| Formula | Symmetry | Method | Surface energy [J/m²] |
|---|---|---|---|
| (10-11) rhombohedral CuRuO2 surface | R-3m, #166 | LDA | 1.16 |